Calculated properties

At the DFT (r2SCAN) level, the (001) surface of CrP4 in C2/c (7.9 Å film) (remark: doubtful) shows a DOS near E_F (about ±0.2 eV) of 0.259 states/eV per atom, a spin polarization around the Fermi energy of 75.62 % and a maximum local spin moment of 2.684 μB.

At the TM level, YbBr2 in Pbcn (remark: doubtful: it includes the strain energy of another functional's geometry) shows a heat of formation of -2.31 eV per atom.